[LAK] tetragonal Ru₄Co₃Ni (space group P4/mmm) (remark: doubtful: it includes the strain energy of another functional's geometry): energy of formation = 0.1 eV/atom
[LDA] HfZrCN (space group P4/mmm) (remark: doubtful: it includes the strain energy of another functional's geometry): energy of formation = -1.6 eV/atom
[PBE] ordered PtSe₀.₂₅S₁.₇₅, 2D form, under an in-plane biaxial strain of +1%: hole mass (harmonic mean over directions) = 0.842 m_e, energy relative to the unstrained cell = 2.116 meV/atom, mean in-plane stress, positive in tension = 1.029 N/m
[PBE] hexagonal GeO₂ (space group P6₃/mmc): calculated band gap = 2.6 eV; vs experiment: GeO2 (rutile, P42/mnm): band gap 4.68 eV
[PBE] Ga4Al2P3Sb3 (space group P-4m2), -1.2% uniaxial strain along [110] (remark: doubtful: the gap is so narrow that the bands may be inverted): hole mass (harmonic mean over directions) = 0.091 m_e
[PBE] tetragonal CsAgO (space group I4/mmm), I4̄m2 symmetry prior to optimization: energy relative to the I4/mmm structure = 0.00 meV/atom
[r2SCAN] PdAu3 (space group I4/mmm), +0.75% uniaxial strain along [001]: lattice constant a = 4.112 Å, lattice constant c = 7.985 Å, density = 17.15 g/cm³, mean distance to the nearest neighbour = 2.866 Å, shortest distance from Pd to its first shell of neighbours = 2.866 Å, longest distance from Pd to its first shell of neighbours = 2.908 Å
[revTPSS] rhombohedral ZrNbCSi (space group R3m): density of states within about 0.2 eV of the Fermi level = 0.729 states/eV per atom, mean Fermi velocity = 3.171 10⁵ m/s